Computed values

PET-MAD corrected by r²SCAN, by classical dynamics run on Li3SO4Cl (space group #129), element: Li, temperature: 600, vacancies: 2 finished: log10 of Li's tracer diffusion coefficient (or its upper limit) at 600 K with 2% of its sites empty, in dynamics under a potential corrected by DFT = -5.79 cm²/s, log ionic conductivity of Li (or its upper limit) at 600 K with 2% of its sites empty = -0.63 log₁₀ of S/cm, activation energy of Li's diffusion with 2% of its sites empty, in dynamics under a potential corrected by DFT = 0.32 eV
PET-MAD corrected by r²SCAN, by classical dynamics run on GaZnLi3S4 (space group #7), element: Li, temperature: 600, vacancies: 2 finished: log10 of Li's tracer diffusion coefficient (or its upper limit) at 600 K with 2% of its sites empty, in dynamics under a potential corrected by DFT = -5.46 cm²/s, log ionic conductivity of Li (or its upper limit) at 600 K with 2% of its sites empty = -0.41 log₁₀ of S/cm, activation energy of Li's diffusion with 2% of its sites empty, in dynamics under a potential corrected by DFT = 0.29 eV